{"compound": "HfB", "space_group": "Cmcm", "system": "(100) surface, 10.5 Å film", "method": "HSEsol", "density of states within about 0.2 eV of the Fermi level [states/eV per atom]": 0.308}